Simulation summary

According to r2SCAN+rVV10, NbCl5 adsorbed at the bare (-111) face of monoclinic HfO2 (undissociated, 0.76 molecules/nm²) (remark: at best metastable, as a reacted form is lower in r2SCAN+rVV10) has a shortest bond from adsorbate Cl to surface Hf of 2.68 Å, a shortest bond from adsorbate Nb to surface O of 1.86 Å and a largest change in Nb-Cl bond length on adsorption of 0.216 Å.